Computed values

| formula | symmetry | system | method | remark | result |
|---|---|---|---|---|---|
| PtPdIn | No. 12 | neutral Pt on the Pd site, 36-atom cell, from the pure elements | mBEEF | doubtful: it includes the strain energy of another functional's geometry | formation energy 0.23 eV |
| (101) Nb2Cu surface | No. 140 | 5.7 Å film | r2SCAN+SOC | - | work function Φ 4.09 eV |